Computed values

Crystal & Space group & System & Method & E_vac − E_F [eV] \\
\hline
Co4CaAs2 & P4_2/mnm, #136 & (001) face, t_film = 9.0 Å & r²SCAN & 4.02 \\